Simulation summary

a free-standing HfO2 slab (parent phase: polar orthorhombic Pca21, orientation: (100), cation layers: 6) (polar axis c, with 2 HF taken up on each face per 25 Å² cell) was studied in HSE06 on r2SCAN+rVV10 geometries (remark: not checked against measurements; the bare film is only metastable; sensitive to the arrangement of H), where its ionisation potential shift relative to the clean slab (measured from the bulk valence band maximum, averaged over the two faces) equals -0.39 eV. Ni at the coincidence-lattice interface between Rh(111) and Si-terminated 3C-SiC(111) (one solute atom per 0.75 nm², matched at 4:3 surface cells, rotated by 30°, SiC strained by 0.7% and 0.7%) was studied in PBEsol (remark: the same calculation in r2SCAN missed its lab check; an idealized interface, with no sites tried inside the SiC; the conductor would break within itself first; includes a transfer of charge that parted faces wouldn't have), where its change in Griffith work of interfacial separation per solute atom (Rice-Wang, negative if embrittling), solute on the SiC fracture surface equals 0.05 eV. Within HSE06 ΔSCF on r2SCAN+rVV10 geometries, a surface O atom (bonded to Zn, and to Zr of the adsorbate; 0.6 Å above the adsorbate-free surface's top heavy atom) beside the adsorbed product of the step O-H* + ZrCp(NMe2)3 → O-Zr(C5H5)(NMe2)2* + HNMe2 on hydroxylated wurtzite ZnO(0001), with 5.6 bridging OH per nm² (coverage 0.92 per nm²) (remark: its lab check passed, but had no case like this; the slab has an unscreened polarization field; the slab's own field lowers the top's lines by roughly 0.2 eV against the substrate's; the product may have lower forms) is found to have an EB(O 1s) (adsorbate-free surface E_vac = 0, calibrated to one experimental line) of 532.18 eV and an O 1s relative binding energy (substrate line set to zero) of -0.93 eV. Within r2SCAN+rVV10, the band of the W-O stretch of O bonded to Mo and three W (mixed with the antisymmetric W-O stretch of O bonded to Mo and three W; antisymmetric Mo-O stretch of O bonded to Mo and three W; the 3rd highest in wavenumber of 3 such; one mode per cell) at the reacting site after the step MoO2Cl* → MoO2* + Cl* (earlier: MoO2Cl2 dissociates at its bond to Cl) on clean (110) surface of tungsten (1.1 nm² cell) (remark: other bonds also changed, which the equation doesn't show; the product may have lower forms) is found to have an avg. bond length (stretching bonds) of 2.159 Å, a k∥ (Cartesian, interatomic, along the bond) of 4.7 eV/Å² and a participation of the named motion in the band of 62 %. Within rev-vdW-DF2, the band of the antisymmetric C-H stretch of CH3 bonded to two Al (the lower in wavenumber of 2 such; one mode per cell) at the reacting site after the step O-SiMe3* + Al2Me6 → O-Al2Me5* + SiMe4 (earlier: SiMe3(NMe2) binds at O-H and loses NMe2 as HNMe2) on α-cristobalite SiO2(101) with a single-silanol density of 4.9 nm⁻² (1.6 nm² cell) (remark: not checked against measurements; the product may have lower forms) is found to have an infrared intensity I⊥ (per cell, field perpendicular to the surface plane) of 0.8 km/mol. An ordered monolayer of the silanetriol C11H26O3Si (O-H* + R-Si(OH)3 → O-Si(OH)2R* + H2O, R = undecyl) on OH-terminated 4H-SiC(0001), one OH per outermost Si atom (4.07 molecules per nm², 1 per cell) was studied in rev-vdW-DF2 (remark: this kind of calculation missed its lab check; on the hexagonally stacked one of this polytype's two terraces; such changes were mostly too negative; the silanes aren't cross-linked; the uncoated slab has two close forms, which differ in work function), where its surface-dipole contribution to the work function change on coating (vacuum-level step, no band bending) equals 0.73 eV. NiAl (CsCl prototype) with Al replaced by Co at the Σ5 [001](210) STGB (2.73 solute atoms per nm²) was studied in r2SCAN + Landauer transport (remark: this method missed its lab check on pure metals' clean boundaries; what a magnetic solute adds depends strongly on the functional; the functionals differ on the solute's moment; may not be converged), where its spin-resolved specific resistance (spin up) equals 1.91 fΩ m² and its specific resistance, ↓ spin channel only equals 2.24 fΩ m². N on O's site next to interstitial H in θ-Al2O3 in C2/m (in its lowest form at each charge) was studied in r²SCAN (remark: the pair may not be bound; its two charges lie on unlike sites or axes; one charge would lose its carrier to a band; not checked against measurements), where its (2+/0) charge transition level above the VBM equals -0.15 eV, its pressure coefficient of the (+2/0) charge transition level with respect to the valence band edge equals -9 meV/GPa and its pressure coefficient of EC − ε(+2/0) equals 54 meV/GPa. Within PBEsol + non-self-consistent spin-orbit coupling on rescaled r2SCAN geometries, an isolated 1.89 nm thick (001) slab of Pt2Si in I4/mmm (13 atomic layers, both faces Si-terminated, 300 K, current along [110]) (remark: not checked against measurements) is found to have a ballistic Landauer conductance per width of 10.6 G₀/nm, a ballistic conductance normalised to cross-sectional area of 0.437 ×10¹⁵ S/m², a (G_bal/A)/(G_bal/A)_bulk of 0.849 and a conductivity ratio σ/σ_bulk assuming equal, constant relaxation times of 0.495. a parallel bilayer of GaSe midway between AbbA BccB and AbbA CaaC stacking (under a vertical pressure of 2 GPa, sites lettered from the bottom, anions in capitals) was studied in optB86b-vdW (remark: not checked against measurements; sensitive to the choice of valence shells), where its relative enthalpy (energy) w.r.t. the AbbA BccB stacking configuration equals 32.31 meV per unit cell and its spacing of the atomic planes bounding the van der Waals gap equals 3.031 Å. a bilayer of PtSSe (S-Pt-Se from the bottom) on SnS2 midway between AbC AcB and AbC BaC stacking (sites lettered from the bottom, anions in capitals, strained to a common lattice) was studied in optB86b-vdW (remark: not checked against measurements), where its dipole potential step (upper vacuum relative to lower vacuum) equals 620.7 mV. Within HISS, a Ga dangling bond (backed by two As and one O) with Si in place of the Ga near the interface of Al2O3 on Ga-terminated GaAs(001) (0.7 Å into the GaAs from interface 1, the upper cation-terminated (001) face of GaAs against Al2O3) (remark: one site in one model; a hybrid's energy for a metal is a doubtful reference; not checked against measurements) is found to have a passivation reaction energy (negative if exothermic) exchanging atoms with Si and α-Ga (Fermi level at mid-gap of GaAs) of 0.92 eV. Re on Ge's site in diamond-cubic Ge in Fd-3m (in its lowest form at each charge) was studied in HSE06 (remark: a charge isn't stable at this strain), where its strain-induced change in formation energy of the defect in charge state 0, most favourable orientation, (001) biaxial strain of +2% equals -27 meV. An In atom (bonded to 6 O; 2.97 Å from the defect) at an O vacancy holding one H (charge -1; as H on metal; the missing O was bonded to 3 Ga; nearest metals Ga at 2.0 Å, Ga at 2.0 Å, Ga at 2.6 Å, In at 3.2 Å and Ga at 3.3 Å) in amorphous In-Ga-O with In:Ga = 1:2 was studied in r²SCAN (remark: not checked against measurements; a learned potential made the glass; metals trap two of the electrons, and in HSE06 such forms are almost never as stable as charge +1; without the cell's charged background, about 0.2 eV higher per unit of positive charge; with the core hole its sign may differ), where its initial-state indium 1s core-electron binding energy minus its mean value in the film without defects equals -0.17 eV and its ΔEB(In 1s, initial state) with respect to the same site in the defect-free cell equals 0.05 eV. Within r2SCAN ΔSCF on r2SCAN+rVV10 geometries, a C atom (bonded to O and Co; one of 4 alike) of intact adsorbed dicobalt hexacarbonyl tert-butylacetylene on 0.25 ML O(fcc)/Ir(111)-(2×2) (coverage 0.98 per nm²) (remark: its lab check passed, but had no case like this; at best metastable, as a reacted form is lower; a charge-transfer final state, so the main line may lie higher) is found to have a C 1s core-level binding energy relative to EF (calibrated against one experimental peak) of 286.44 eV. the first transition state in the aqueous cleavage of the Si-O bond of SiF3-OAl(OH)3⁻ (a cluster model of a silicate of Al) by HF with H3O⁺ (3 further explicit waters, etchant at 1 mol/L, its parts already together, associative path; at this point: Si-F forms) was studied in B3LYP-D4/C-PCM, where its Si–O distance to the leaving group equals 1.568 Å, its imaginary frequency (absolute value) equals 175 cm⁻¹, its forming Si–F bond distance equals 2.268 Å and its angle of the bond being formed to the leaving-group bond equals 86 deg. Within HSE06, the In–N complex (In_Sn–N_O) in rutile SnO2 (charge +3, spin 1/2, about C1 symmetry, nucleus: O with 1 N at 1.34 Å and 2 Sn at 2.16 to 2.35 Å, 1.34 Å from the atom with the most spin) is found to have a smallest-magnitude principal value of the ¹⁷O hyperfine tensor of 10.5 MHz, a ¹⁷O principal hyperfine coupling constant (middle by magnitude) of 13.0 MHz, a ¹⁷O A-tensor eigenvalue of largest magnitude of -98.7 MHz and a core-polarization contribution to the ¹⁷O isotropic hyperfine coupling constant of 29.6 MHz. Within r2SCAN+rVV10, the etch step NF3(g) → F (on 1 Ge) + NF2 (on 1 O) (NF3 breaking its N-F bond) on bare rutile GeO2(110) (1.07 nm² cell) (remark: not checked against measurements; sensitive to the slab's thickness) is found to have an activation energy Ea with respect to the adsorbed reactant state of 0.29 eV, a TS energy relative to isolated reactants of -0.15 eV, a reverse activation energy of 1.69 eV and an overall Ea (max. rise from any state to a later state) of 0.29 eV. the reaction CH2CHCH(CH2)O* → CH2CCH(CH2)O* + H* on Rh(100) was studied in r2SCAN+rVV10//rev-vdW-DF2 (remark: the same calculation in rev-vdW-DF2 missed its lab check), where its forward barrier Ea,fwd, referenced to the adsorbed reactant equals 0.73 eV. (Be, Ti)-codoped AlN in the rocksalt structure (8.33% and 8.33% of cation sites, respectively) (stress-free, one quasi-random Al40Be4Ti4N48 cell) was studied in LDA (remark: not checked against measurements), where its lattice parameter a equals 4.018 Å. substitutional Ga on the Si site near the interface of SiO2 on the polar faces of Al0.25Ga0.75N (5.8 Å into the amorphous SiO2 from interface 2, the N face, (000-1), of Al0.25Ga0.75N against SiO2, at a site bonded to 4 O) was studied in HSE06 (remark: one site in one model; this method missed its lab check), where its isotropic O-17 hyperfine coupling constant of the atom with the largest spin density, charge state +2 equals -54.2 MHz. S_Cu substitution at the (112)[1-10] STGB in θ-CuAl2 (1.21 solute atoms per nm²) was studied in LAK + Landauer transport (remark: the same calculation in r2SCAN missed its lab check on pure metals' clean boundaries; may include another fault beside the boundary; a lower structure may exist; may not be converged), where its change in specific resistance relative to the clean grain boundary equals 0.231 fΩ m², its specific resistance equals 0.843 fΩ m², its mean electron reflectivity equals 45.1 % and its Landauer conductance per unit area equals 0.5349 ×10¹⁵ S/m². SiH2I2* on Si-terminated RhSi(011) (MnP prototype, b < a < c) at a preadsorbed Si coverage of 12.6 nm⁻² (1.58 nm² cell) was studied in optB88-vdW//rev-vdW-DF2 (remark: the same calculation in rev-vdW-DF2 missed its lab check on clean surfaces; an adsorbed state may be short-lived; it may split as it lands; the search may have missed a lower arrangement of the layer; it binds differently on the clean surface), where its ΔΔE_ads vs. clean surface (positive = weaker binding) equals 0.08 eV. Within RPBE//rev-vdW-DF2, the elementary step Al(acac)(CH3)2* → Al(CH3)2* + acac* on Ru(10-11) (acac: acetylacetonate) (remark: the path may rise further; only an estimate, as no saddle converged) is found to have a forward barrier Ea,fwd, referenced to the adsorbed reactant of 1.48 eV and an energy of the activated complex relative to the reactant in the gas phase of 1.07 eV.